At the PBEsol+D3(BJ) level, the (010) surface of Be2HgZnSe4 (Cm) (3.9 Å film) shows an electron affinity χ of 3.3 eV.